Formula  Case  Theory  Maximum restoring force on the F atom [eV/Å]  F rise at F_max [Å]  Ejection angle from the surface normal as the F clears the surface [degrees]  Kinetic energy of F parallel to the surface at the moment of escape [eV]  Slab kinetic energy as the F atom clears the surface [eV]  Maximum substrate atom displacement at the moment of F escape [Å]
(110) face of silicon with F at a coverage of 7.2 nm⁻² substituting for H in an original termination of one H per outermost atom  recoil ejection of F from the surface, F atom 0.03 Å below the topmost atom, with 1 F-Si bond to the surface, 7.181 eV recoil along the outward surface normal, 1.25 nm² cell, 0 K, single trajectory  r2SCAN molecular dynamics  3.93  0.54  34  0.25  0.34  0.58